| crystal | symmetry | system | functional | mean atomic volume [A^3/atom] |
|---|---|---|---|---|
| HfNbN2 | P-6m2 | +2% uniaxial strain along [11-20] | DFT (PBEsol) | 11 |
| NbTaTiN$_3$ | #15 | - | DFT (PBEsol) | 10 |